Calculated properties

formula; method; remark; log10 of an upper bound on the high-pressure rate constant in s⁻¹ (200 °C)
gas-phase reaction W(C6H6)2 → W(C6H6) + C6H6; a collision-limit estimate on CCSD(T)//PBE0-D3(BJ); "not checked against measurements; a ground state's spin is unsure"; -24.8